Computed values

[r2SCAN meta-GGA] Ga2AlPAs2 in P3m1, +0.75% biaxial strain in the (11-20) plane: directional harmonic mean hole mass ⟨1/mh*⟩⁻¹ = 0.186 m₀, total energy per atom referenced to zero strain = 1.316 meV per atom, average in-plane stress (tensile positive) = 1.269 GPa